First-principles data

* RbSb (space group P2_1/c), (010) face, 7.2 Å slab: DFT-HSE06 (remark: doubtful: it includes the strain energy of another functional's geometry) surface energy 0.29 J/m²
* TaCu2Al (space group P4mm), (110) face, 8.0 Å slab: DFT-PBEsol surface energy 2.13 J/m²
* Na6AsBi (space group P-6m2), (11-20) face, 5.2 Å slab: DFT-r2SCAN surface energy 0.31 J/m²
* Sc6SiSe5 (space group C2/m), (010) face, 5.7 Å slab: SevenNet-l3i5 (machine-learned potential) surface energy 0.70 J/m²